Computed values

[PBE+D3] ordered Ge0.5Si0.5O2 in C2, monoclinic, under uniaxial strain of +1.5% in the [100] direction: calculated minimum direct energy gap = 4.377 eV
[DFT-PBEsol] RbBaI3 in Pnma, on the lattice of RbPbI3: calculated minimum direct energy gap = 3.201 eV
[GW (G0W0 from PBEsol)] half-Heusler TiCoSb, ε_biax = -3% in the (111) plane: calculated minimum direct energy gap = 2.085 eV
[rSCAN] Ag3SCl in R3, rhombohedral: calculated minimum direct energy gap = 1.231 eV